Formula & Space group & Method & Result & experiment \\
\hline
BCo & Pnma, No. 62 & GGA-PBEsol & longest Co bond length in the first coordination shell 2.123 Å & - \\
Ge & I4/mmm & MACE-MPA-0+D3(BJ) (machine-learned potential) & bulk modulus K 62 GPa & Ge (diamond, Fd-3m): bulk modulus = 75 GPa (300 K) \\